Calculated properties

PbSnAs2 (I-42d), on the lattice of CdSnAs2
functional: r2SCAN
remark: without LO-TO splitting
highest phonon wavenumber at q = 0 (without LO–TO splitting): 258 cm^-1

SnSH2 (Cm)
functional: rVV10
remark: without LO-TO splitting
highest phonon wavenumber at q = 0 (without LO–TO splitting): 4237 cm^-1